orthorhombic molybdenum tetraboride [Immm, orthorhombic], (110) face, 10.2 Å film / LDA (remark: doubtful: it includes the strain energy of another functional's geometry) / surface energy 2.33 J/m^2
hexagonal TaNbC2 [P-6m2, hexagonal], (11-20) face, 9.3 Å film / PBE / ⟨d_NN⟩ 2.160 angstrom / geometric slab thickness excluding atomic radii 7.670 angstrom / smallest interatomic separation 2.054 angstrom
KSbSe2 [P2/c], (001) surface, 6.3 Å film / HSE06@PBE / ionization potential (IP) 5.31 eV
trigonal WMo2 [P-3m1, trigonal], (0001) face, 13.6 Å film / LDA (remark: doubtful: it includes the strain energy of another functional's geometry) / surface energy 3.51 J/m^2
NbWMo2S8 [Pm], sheet, 1 layer / PBE+D3(BJ) / calculated E_gap 0.00 eV
orthorhombic TiSnF8 [Cmmm, orthorhombic], two-dimensional structure, 2 layers / LDA / ionization potential (IP) 10.82 eV
HfSnO4, film, in (010) orientation,, about 7 Å thick ({100} on the underlying tetragonal axes), with Se for the outermost O / PBEsol / ⟨d_NN⟩ 2.144 angstrom / geometric thickness (center to center of the outermost atoms) 8.561 angstrom / minimum distance d_min from a substitution site to any atom in the rest of the slab 2.486 angstrom
FeB-type HfSi [Pnma], Nb substituting for Hf, 1 in 16 / PBE / electronic density of states near the Fermi level (within about 0.4 eV) 0.299 states/eV per atom